{"formula": "Ni2RhCu", "sg": "Cm", "xc": "r2SCAN", "mean Bader charge (Ni) [e]": 0.09, "mean Bader charge (Rh) [e]": -0.29, "mean Bader charge (Cu) [e]": 0.11}
{"formula": "NiP4", "sg": "C2/m", "xc": "r2SCAN", "mean Bader charge (Ni) [e]": 0.27, "mean Bader charge (P) [e]": -0.07}
{"formula": "RhPtAu2Bi6", "sg": "P21/c", "xc": "r2SCAN+rVV10", "mean Bader charge (Rh) [e]": -0.48, "mean Bader charge (Pt) [e]": -0.85, "mean Bader charge (Au) [e]": -0.59, "mean Bader charge (Bi) [e]": 0.42}
{"formula": "Ag2Ga4Al", "sg": "R-3m", "xc": "r2SCAN", "mean Bader charge (Ag) [e]": -0.13, "mean Bader charge (Ga) [e]": -0.15, "mean Bader charge (Al) [e]": 0.85}
{"formula": "BaCoSn", "sg": "P4/nmm", "xc": "r2SCAN+rVV10", "mean Bader charge (Ba) [e]": 1.10, "mean Bader charge (Co) [e]": -0.22, "mean Bader charge (Sn) [e]": -0.88}
{"formula": "Y3Pd4P4", "sg": "Immm", "xc": "r2SCAN", "mean Bader charge (Y) [e]": 1.77, "mean Bader charge (Pd) [e]": -0.35, "mean Bader charge (P) [e]": -0.98}
{"formula": "HgCdTe2", "sg": "I-42d", "xc": "r2SCAN+rVV10", "mean Bader charge (Hg) [e]": 0.18, "mean Bader charge (Cd) [e]": 0.59, "mean Bader charge (Te) [e]": -0.39}
{"formula": "HfPd7Sb2", "sg": "I4/mmm", "xc": "r2SCAN", "mean Bader charge (Hf) [e]": 1.86, "mean Bader charge (Pd) [e]": -0.41, "mean Bader charge (Sb) [e]": 0.52}